{"compound": "ordered HfS0.25Se1.75", "space_group": "No. 156", "method": "optB88-vdW", "hole effective mass (harmonic mean over directions) [m_e]": 0.279}
{"compound": "BaGeTe2", "space_group": "R-3m", "method": "TASK", "remark": "doubtful", "hole effective mass (harmonic mean over directions) [m_e]": 0.515}
{"compound": "Cu2ZnY2Se5", "space_group": "Cm", "method": "r²SCAN+SOC", "remark": "doubtful", "hole effective mass (harmonic mean over directions) [m_e]": 1.185}
{"compound": "ordered Cd0.2Zn0.8Te", "space_group": "No. 160", "method": "DFT-r2SCAN", "hole effective mass (harmonic mean over directions) [m_e]": 0.316}
{"compound": "RaTiO3", "space_group": "No. 221", "method": "DFT-PBEsol", "remark": "doubtful: two programs disagree under PBEsol", "hole effective mass (harmonic mean over directions) [m_e]": 0.546}
{"compound": "Be2Zn3S2Se3", "space_group": "No. 160", "method": "r²SCAN+rVV10", "hole effective mass (harmonic mean over directions) [m_e]": 0.388}
{"compound": "CsK3Cl4", "space_group": "Cmmm", "method": "DFT-r2SCAN", "remark": "doubtful", "hole effective mass (harmonic mean over directions) [m_e]": 1.874}
{"compound": "MgPb4Te2S2Se", "space_group": "No. 12", "method": "DFT (LDA)", "hole effective mass (harmonic mean over directions) [m_e]": 0.147}
{"compound": "KIn3F4", "space_group": "No. 6", "method": "AM05", "hole effective mass (harmonic mean over directions) [m_e]": 1.007}
{"compound": "Rb4AlGa3Si2Ge2", "space_group": "No. 44", "method": "DFT-HSE06", "hole effective mass (harmonic mean over directions) [m_e]": 0.104, "formation energy referenced to the P-6m2 phases of Rb2Ga2SiGe and Rb2Al2SiGe [meV atom⁻¹]": 1.737}
{"compound": "FrCs3I4", "space_group": "No. 65", "method": "N12", "remark": "doubtful", "hole effective mass (harmonic mean over directions) [m_e]": 1.352}
{"compound": "InAlBAs3", "space_group": "Cm", "method": "DFT-PBEsol", "remark": "doubtful: the gap is so narrow that the bands may be inverted", "hole effective mass (harmonic mean over directions) [m_e]": 0.122}
{"compound": "AgPN2", "space_group": "No. 122", "method": "DFT-r2SCAN", "hole effective mass (harmonic mean over directions) [m_e]": 1.282}
{"compound": "Al4BAs3Sb2", "space_group": "No. 8", "method": "DFT-r2SCAN", "hole effective mass (harmonic mean over directions) [m_e]": 0.247}
{"compound": "HfZrRh2P2", "space_group": "R3m", "method": "LAK", "hole effective mass (harmonic mean over directions) [m_e]": 0.315}
{"compound": "ordered HgSe0.5S0.5", "space_group": "No. 1", "method": "DFT (LDA)", "hole effective mass (harmonic mean over directions) [m_e]": 0.845}
{"compound": "NaSr2CsCl6", "space_group": "No. 146", "method": "DFT-PBEsol", "remark": "doubtful", "hole effective mass (harmonic mean over directions) [m_e]": 2.639}
{"compound": "KAlSiO4", "space_group": "No. 82", "method": "HLE17", "hole effective mass (harmonic mean over directions) [m_e]": 2.858}
{"compound": "Rb2NaTlI4", "space_group": "No. 10", "method": "DFT-PBEsol", "hole effective mass (harmonic mean over directions) [m_e]": 1.114, "shear modulus (VRH average) [GPa]": 6.23, "aggregate Young's modulus Y (VRH) [GPa]": 16.27, "Voigt-Reuss-Hill Poisson ratio ν_VRH": 0.306, "longitudinal wave velocity of the polycrystalline aggregate [km/s]": 2.247}
{"compound": "Sr2ScTaO6", "space_group": "R-3", "method": "DFT-PBEsol", "remark": "doubtful", "hole effective mass (harmonic mean over directions) [m_e]": 3.712}
{"compound": "RbAlSe2", "space_group": "No. 140", "method": "optB88-vdW", "hole effective mass (harmonic mean over directions) [m_e]": 0.652}
{"compound": "Cs2RbInF6", "space_group": "No. 148", "method": "DFT-HSE06", "remark": "doubtful", "hole effective mass (harmonic mean over directions) [m_e]": 2.153}
{"compound": "Li2SiSeS2", "space_group": "No. 9", "method": "DFT (LDA)", "remark": "doubtful", "hole effective mass (harmonic mean over directions) [m_e]": 1.429}
{"compound": "K2BaW2O8", "space_group": "No. 166", "method": "optB86b-vdW", "remark": "doubtful", "hole effective mass (harmonic mean over directions) [m_e]": 4.531}
{"compound": "LiGaGeSeS3", "space_group": "No. 1", "method": "DFT-PBEsol", "remark": "doubtful", "hole effective mass (harmonic mean over directions) [m_e]": 0.677}
{"compound": "SrGe4O9", "space_group": "No. 5", "method": "DFT-HSE06", "remark": "doubtful", "hole effective mass (harmonic mean over directions) [m_e]": 1.652}
{"compound": "MgZnCd3Te5", "space_group": "P1", "method": "DFT (LDA)", "hole effective mass (harmonic mean over directions) [m_e]": 0.188}
{"compound": "CdAlPSe", "space_group": "R3m", "method": "DFT-PBEsol", "hole effective mass (harmonic mean over directions) [m_e]": 0.280, "shear modulus (VRH average) [GPa]": 28.46, "aggregate Young's modulus Y (VRH) [GPa]": 74.95, "stiffness matrix element C11 [GPa]": 108.0, "stiffness matrix element C12 [GPa]": 45.28}
{"compound": "MgPbHg2S4", "space_group": "No. 8", "method": "mTASK", "hole effective mass (harmonic mean over directions) [m_e]": 0.960}
{"compound": "BeLi2Br4", "space_group": "I-42m", "method": "DFT-PBEsol", "remark": "doubtful", "hole effective mass (harmonic mean over directions) [m_e]": 2.322}
{"compound": "Na2AgNbO4", "space_group": "I-42m", "method": "DFT (LDA)", "hole effective mass (harmonic mean over directions) [m_e]": 2.117}
{"compound": "Rb2AuF5", "space_group": "No. 123", "method": "DFT-HSE06", "remark": "doubtful", "hole effective mass (harmonic mean over directions) [m_e]": 1.057}